Task: estimate the DFT-HSE06 result for the (010) surface of Ti3Ru (Cmcm) (8.8 Å film).
Answer: WF 4.19 eV

Task: estimate the DFT-r2SCAN result for S substituting for Te in PdTeI (P42/mmc) (1 in 8) (remark: doubtful).
Answer: D(E) averaged from about 0.4 eV below to about 0.4 eV above EF 0.406 states/eV per atom

Task: estimate the DFT-PBEsol result for the (10-10) facet of La3Bi2Se (lanthanum bismuth selenide) (P-3m1) (thickness t = 15.7 Å).
Answer: D(E) averaged from about 0.2 eV below to about 0.2 eV above EF 0.521 states/eV per atom

Task: estimate the DFT-PBEsol result for Pb_In (site 1 of 2) in YScInN3 (yttrium scandium indium nitride) (C2) (substitution level 1/6).
Answer: substitution energy E_sub 2.11 eV

Q: What does DFT-r2SCAN give for Se_Cl in Sr3SiCl2 (C2/m) (substitution level 1/10)?
A: The substitution energy E_sub is -0.09 eV.

Q: What does PBEsol+SOC give for CeNiB4 (I4/mmm)?
A: The D(E) averaged from about 0.4 eV below to about 0.4 eV above EF is 0.893 states/eV per atom.

Q: What does DFT-r2SCAN give for intermetallic IrIn5 (I4/mcm)?
A: The atomic volume is 22.7 Å³ per atom.

Task: estimate the DFT-PBEsol result for a (001) film of ScNiAl2 (about 13 Å thick, with Zn for the outermost Al).
Answer: mean NN distance 2.463 Å, thickness between the outermost atoms 12.42 Å and nearest-neighbour distance from a substitution site to the rest of the slab 2.416 Å

Q: What does DFT-PBEsol give for hexagonal NdH3O3?
A: The D(E) averaged from about 0.4 eV below to about 0.4 eV above EF is 0.797 states/eV per atom, the electron spin polarization in an energy window around EF is 100 % and the highest spin magnetic moment among all atomic sites is 2.927 μ_B.

Task: estimate the DFT (LDA) result for Ag_Ti in NiAs-type TiSe (P63/mmc) (substitution level 1/18).
Answer: D(E) averaged from about 0.4 eV below to about 0.4 eV above EF 0.789 states/eV per atom

Task: estimate the DFT-r2SCAN result for Cd_Ag in intermetallic Au3Ag2In3 (P63/mcm) (substitution level 1/8).
Answer: substitution energy E_sub -0.09 eV

Q: What does MACE-MPA-0 (machine-learned potential) give for an intermetallic YCoSn(100) slab (Pnma) (thickness t = 3.6 Å)?
A: The surface energy is 1.15 J/m2.

Task: estimate the DFT-PBEsol result for a B2 DyCd(110) slab (thickness t = 10.5 Å).
Answer: computed band gap Eg 0.00 eV

Task: estimate the DD-r2SCANH result for fergusonite LuNbO4 (C2/c).
Answer: computed largest energy gap near the Fermi level 6.125 eV and computed gap between the highest occupied and lowest unoccupied levels 6.125 eV

Task: estimate the BEEF-vdW result for Ga_V in wakefieldite (YVO4) (substitution level 1/8) (remark: doubtful: it includes the strain energy of another functional's geometry).
Answer: substitution energy E_sub 7.21 eV

Task: estimate the PET-OMAD-S (machine-learned potential) result for Pd3Se4 (palladium selenide) (C2/m).
Answer: bulk elastic modulus 89 GPa